DFT results

K2NiF4-type F4Rb2Zn by r²SCAN => E_f -2.87 eV atom⁻¹
PtS3Te3Zr2 (Cm) by r2SCAN+D3(BJ) => E_f -1.06 eV atom⁻¹
NaRbS2Zn (C2/c) by HSE06 => E_f -1.14 eV atom⁻¹
Ir2Mo2RhRu3 (Amm2) by PET-OMat-S (machine-learned potential) => E_f -0.24 eV atom⁻¹
GaIn2N6Sc3 (P2/m) by GGA-PBEsol => E_f -0.95 eV atom⁻¹
Al2CoCu (Fm-3m) by optB88-vdW => E_f -0.34 eV atom⁻¹
BaAu2Te2 (P-3m1) by r2SCAN+D3(BJ) => E_f -0.79 eV atom⁻¹
Si3Sn2 (R3m) by PET-OMat-S (machine-learned potential) => E_f 0.15 eV atom⁻¹